Computed values

crystal; symmetry; theory; remark; result
hexagonal Pd2Co3; P-6m2; optB88-vdW; -; "N(E) within ~0.4 eV of EF 1.136 states/eV per atom; spin polarization near the Fermi level -58.54 %; maximum spin magnetic moment on a single atom 1.973 Bohr magnetons"
rhombohedral Cu5Rh; R32; MACE-MPA-0 (machine-learned potential); -; "elastic stiffness constant C44 40.89 GPa; Poisson's ratio (Hill) 0.350; aggregate compressional wave velocity VP 4.812 km/s; polycrystalline shear wave velocity 2.310 km/s; Debye temperature from elastic constants 333.6 K"
monoclinic TiZnNa2SSe3; Cm; GGA-PBEsol; doubtful; harmonic mean of the directional hole effective masses 0.954 m₀
tetragonal Au3BaGe; P4/nmm; rVV10; -; N(E) within ~0.4 eV of EF 0.383 states/eV per atom